DFT (PBE) predicts that LiCuIn2Se4 in I-4 (-1.2% biaxial strain in the (001) plane) has an energy relative to the unstrained structure of 1.132 meV per atom and a mean in-plane normal stress in the tension-positive convention of -0.587 GPa.